Simulation summary

crystal, space group, system, theory, remark, formation energy [eV]
tetragonal LaCo₂B₂, "I4/mmm, tetragonal", "neutral La antisite on the Co site, 25-atom cell, from the pure elements", DFT-PBEsol, -, 6.58
monoclinic In₂GeSiO₇, "Cm, monoclinic", "neutral Ge self-interstitial, 33-atom cell, from the pure elements", DFT-PBEsol, -, 3.29
trigonal Ga₃AsSb₂, "P3m1, trigonal", "neutral O interstitial, under +3% of biaxial strain in the (0001) plane ({111} on the underlying cubic axes), 24-atom cell, from the pure elements", DFT-PBE, doubtful: it includes the strain energy of another functional's geometry, -0.95
Sn4S7Se, P1, "neutral Se-on-Sn antisite (site 4 of 4), 24-atom cell, from the pure elements", rev-vdW-DF2, -, 1.95